According to DFT (PBEsol), orthorhombic BeRbBr<sub>2</sub>Cl (Cmc2<sub>1</sub>) has a CBM effective mass of 0.39 mₑ.